Simulation summary

compound & space group & lab value & method & remark & enthalpy of formation [eV/atom] \\
\hline
As$_3$P & Cm & - & rSCAN & doubtful: it includes the strain energy of another functional's geometry & 0.1 \\
FeCo$_2$Se$_4$ & C2/m & - & PBE & - & -0.3 \\
LaCeNi5Cu5 & Amm2 & - & PBE & - & -0.3 \\
ordered In$_{0.6}$Ga$_{0.4}$P$_{0.6}$As$_{0.4}$ & R3m & - & MACE-MPA-0 (machine-learned potential) & - & -0.3 \\
C11b Hf$_2$Cu & - & - & PBEsol & - & -0.2 \\
AgAuSSe & R3m & - & LDA & - & 0.1 \\
WCu5 & P6322 & - & PBEsol & - & 0.3 \\
rock-salt AlAs & - & AlAs (F-43m): formation enthalpy -27.8 kcal/mol (298 K) & r2SCAN+D4 & - & -0.3 \\
LiAgBiNbO$_6$ & R3 & - & MACE-MPA-0 (machine-learned potential) & - & -1.6 \\
ordered Hf$_{0.75}$Zr$_{0.25}$Mn$_2$ & P3m1 & - & PBE & doubtful: it includes the strain energy of another functional's geometry & -0.3 \\
TaMoN$_2$ & P$\bar{3}$m1 & - & rev-vdW-DF2 & doubtful: it includes the strain energy of another functional's geometry & -0.9 \\
Fe2CoNi2 & I4/mmm & - & r²SCAN & doubtful: it includes the strain energy of another functional's geometry & 0.0 \\
ordered CdS$_{0.25}$Te$_{0.5}$Se$_{0.25}$ & Pmm2 & - & LDA & - & -0.5 \\
ordered YTa$_{0.5}$Nb$_{0.5}$O$_4$ & P1 & - & SevenNet-0 (machine-learned potential) & - & -3.1 \\
Co$_2$ZrSi$_2$ & I4/mmm & - & PBE & doubtful: it includes the strain energy of another functional's geometry & -0.8 \\
Ga$_2$AlSb$_3$ & P3m1 & - & PBE & doubtful: it includes the strain energy of another functional's geometry & -0.2 \\